Calculated properties

triclinic C4CoHgN4Se4 (space group #1) / DD-r2SCANH / calculated widest gap in the density of states around EF 3.595 eV / calculated highest occupied to lowest unoccupied eigenvalue gap 3.595 eV / highest spin moment of any atom 2.582 Bohr magnetons
hexagonal InLaPdPt (space group #187) / PET-MAD-S 1.6 (machine-learned potential) / bulk modulus K 86 GPa
rhombohedral BiLuO2 (space group #166), (11-20) facet, 6.8-Å-thick slab / MACE-MPA-0 (machine-learned potential) / specific surface energy 1.02 J m-2
rhombohedral CaNi4O8 (space group #166), Cl_O center (site 1 of 2), 1 out of 16 / revPBE0 / calculated widest gap in the density of states around EF 1.995 eV / calculated highest occupied to lowest unoccupied eigenvalue gap 1.995 eV / total spin moment ms of the cell 5 Bohr magnetons / highest spin moment of any atom 1.736 Bohr magnetons
tetragonal Ga4SrY (space group #119), (100) facet, 8.4-Å-thick slab / HSE06 / density of states within about 0.2 eV of the Fermi energy 0.405 states/eV per atom
monoclinic NiPd (space group #12), (001) facet, 8.6-Å-thick slab / WC / density of states within about 0.2 eV of the Fermi energy 1.493 states/eV per atom / spin polarization around the Fermi energy -78.92 % / highest spin moment of any atom 0.833 Bohr magnetons
CsRb4CuSb2 (space group R-3m) / r2SCAN / effective mass of electrons 0.22 m0
tetragonal B2CoLaRu (space group #119), (100) facet, 7.5-Å-thick slab / BEEF-vdW (remark: doubtful: it includes the strain energy of another functional's geometry) / specific surface energy 2.11 J m-2
orthorhombic CdTe3Zn2 (space group #20) / r2SCAN / lattice parameter a 6.279 Å / b lattice parameter 18.72 Å / length of lattice vector c 6.258 Å
tetragonal lead ferrotantalate (space group #87), (100) facet, 5.6-Å-thick slab / LDA+U+SOC (remark: not the ground state) / highest spin moment of any atom 4.169 Bohr magnetons / maximum absolute local orbital moment 0.021 Bohr magnetons
monoclinic HfO8Sn3 (space group #8) / HSE06 / calculated widest gap in the density of states around EF 4.075 eV / calculated highest occupied to lowest unoccupied eigenvalue gap 4.075 eV
hexagonal Co4NiPt (space group #191), (11-20) facet, 4.0-Å-thick slab / r2SCAN / workfunction 4.90 eV